Zn5S3Te2 [R3m] / PET-OMat-S (machine-learned potential) / lowest optical phonon at the zone centre (negative if imaginary) 31.04 cm⁻¹
Pt₂Co₃Ni₃ [#99] / SevenNet-l3i5 (machine-learned potential) / lowest optical phonon at the zone centre (negative if imaginary) 94.61 cm⁻¹
Cd₂Zn₂S₃Se [#8] / SevenNet-l3i5 (machine-learned potential) / lowest optical phonon at the zone centre (negative if imaginary) 44.45 cm⁻¹
BiGaN₂ [#166] / GGA-PBE / lowest optical phonon at the zone centre (negative if imaginary) -118.6 cm⁻¹
BiSbO₄ [#65], P = 8 GPa / GGA-PBE / lowest optical phonon at the zone centre (negative if imaginary) -44.17 cm⁻¹
YSc₄N₅ [#166] / PET-OMat-S (machine-learned potential) / lowest optical phonon at the zone centre (negative if imaginary) 109.3 cm⁻¹
SrPt₂ [#227] / PET-OMat-S (machine-learned potential) / lowest optical phonon at the zone centre (negative if imaginary) 83.38 cm⁻¹
In₄N₃F₃ [#5] / PET-MAD-S 1.6 (machine-learned potential) / lowest optical phonon at the zone centre (negative if imaginary) 101.7 cm⁻¹
WTiCSi [R3m] / PET-MAD-S 1.6 (machine-learned potential) / lowest optical phonon at the zone centre (negative if imaginary) 175.9 cm⁻¹
TaRhCo₂ [#123], +1.5% biaxial (100) strain at constant perpendicular cell length / PET-OMat-S (machine-learned potential) / lowest optical phonon at the zone centre (negative if imaginary) 119.5 cm⁻¹
Li₃Sb [#225], at the lattice parameters of Li₃Bi / GGA-PBE / lowest optical phonon at the zone centre (negative if imaginary) 137.9 cm⁻¹
VSi [#65] / GGA-PBE / lowest optical phonon at the zone centre (negative if imaginary) -55.55 cm⁻¹